Calculated properties

## rhombohedral LAO, substitutional W on the Al site
r2SCAN meta-GGA results
Bader charge of the W atom in charge state +3: 3.13 e
Bader charge of the W atom in charge state +2: 2.78 e
Bader charge of the W atom in charge state +1: 2.41 e
Bader charge of the W atom in charge state 0: 2.05 e
Bader charge of the W atom in charge state -1: 1.72 e